Calculated properties

Calculations on the Mo self-interstitial in orthorhombic MoO3 in Pna21 with HSE06 hybrid DFT yield a (+5/+6) thermodynamic transition level above the valence band edge of 2.27 eV and a (+5/+6) thermodynamic transition level below the conduction band edge of 0.81 eV.

With DD-RSH-CAM, we obtain for C incorporated on the As sublattice in monoclinic Ti2Ir2BiAs in Pm (site at 0.99 0 0.51, multiplicity 1, Wyckoff letter a) a (0/+1) thermodynamic transition level above the valence band edge of 0.12 eV, a (0/+1) thermodynamic transition level below the conduction band edge of 0.90 eV, a (-1/0) thermodynamic transition level above the valence band edge of 0.23 eV and a (-1/0) thermodynamic transition level below the conduction band edge of 0.79 eV.

Calculations on a vacancy on the Ge sublattice in tetragonal GeO2 with HSE06 hybrid DFT (remark: v_Ge(-4) may not be converged; v_Ge can rearrange into a lower defect) yield a (-4/-3) thermodynamic transition level above the valence band edge of 2.03 eV and a (-4/-3) thermodynamic transition level below the conduction band edge of 1.71 eV.

Calculations on the Ti–F complex (Ti_Zr–F_i) in monoclinic ZrO2 in P21/c with HSE06 hybrid DFT (remark: the host may rearrange around Ti_Zr–F_i(0); Ti_Zr–F_i can rearrange into a lower defect) yield a (-1/0) thermodynamic transition level above the valence band edge of 1.33 eV and a (-1/0) thermodynamic transition level below the conduction band edge of 3.88 eV.

With HSE06 hybrid DFT, we obtain for N incorporated on the O sublattice in orthorhombic KTaP2O6(P2O7) in P212121 (site at 0.01 0.27 0.51, multiplicity 4, Wyckoff letter a) a (-1/0) thermodynamic transition level above the valence band edge of 2.04 eV and a (-1/0) thermodynamic transition level below the conduction band edge of 3.40 eV.

With HSE06 hybrid DFT, we obtain for a vacancy on the Pd sublattice in rhombohedral Sr3ZnPdO6 in R-3c (remark: further charges may be stable) a (+1/+2) thermodynamic transition level above the valence band edge of 0.25 eV, a (+1/+2) thermodynamic transition level below the conduction band edge of 3.57 eV, a (0/+1) thermodynamic transition level above the valence band edge of 0.95 eV, a (0/+1) thermodynamic transition level below the conduction band edge of 2.87 eV, a (-2/0) thermodynamic transition level above the valence band edge of 1.39 eV and a (-2/0) thermodynamic transition level below the conduction band edge of 2.43 eV.

Calculations on a vacancy on the Sc sublattice in delafossite AgScO2 with HSE06 hybrid DFT yield a (-3/-2) thermodynamic transition level above the valence band edge of 0.83 eV and a (-3/-2) thermodynamic transition level below the conduction band edge of 2.68 eV.

With HSE06 hybrid DFT, we obtain for the Sn–C complex (Sn_C–C_i) in cubic C in Fd-3m (remark: Sn_C–C_i(0) may not be converged; Sn_C–C_i(-1) may not be converged) a (-1/0) thermodynamic transition level above the valence band edge of 3.09 eV and a (-1/0) thermodynamic transition level below the conduction band edge of 2.21 eV.

With r2SCAN with HSE06 band edges, we obtain for a vacancy on the Y sublattice in 3R delafossite YCuO2 (remark: further charges may be stable) a (-3/-2) thermodynamic transition level above the valence band edge of 1.49 eV and a (-3/-2) thermodynamic transition level below the conduction band edge of 2.43 eV.

Calculations on the K self-interstitial in rhombohedral K4ZnAs2 in R-3m with HSE06 hybrid DFT yield a (0/+1) thermodynamic transition level above the valence band edge of 1.37 eV and a (0/+1) thermodynamic transition level below the conduction band edge of 0.06 eV.

With r2SCAN with HSE06 band edges, we obtain for Mg on Cu's site in Cu3POSe3 in Cm (site 4b at 0.17 0.28 0.59) a (-1/+1) thermodynamic transition level above the valence band edge of 0.83 eV and a (-1/+1) thermodynamic transition level below the conduction band edge of 0.44 eV.

Calculations on a vacancy on the Ag sublattice in triclinic Ag2CdZn3Ga2S8 in P1 (site at 0 0 0, multiplicity 1, Wyckoff letter a) with r2SCAN with HSE06 band edges (remark: further charges may be stable) yield a (-1/0) thermodynamic transition level above the valence band edge of 0.30 eV and a (-1/0) thermodynamic transition level below the conduction band edge of 2.36 eV.